DFT results

amorphous InGaZnO4 of low density (5.53 g/cm³), O atom (bonded to 2 In and 1 Zn; 3.63 Å from the defect) at an O vacancy (charge +2; the missing O was bonded to 2 Ga and 3 Zn; nearest metals Zn at 2.1 Å, Ga at 2.2 Å, Zn at 2.4 Å, Zn at 2.4 Å and Ga at 2.8 Å) | HSE06 on r²SCAN geometries (remark: such values missed their lab check; a learned potential made the glass; includes a lasting rearrangement of the glass) | C_Q(¹⁷O) 5.13 MHz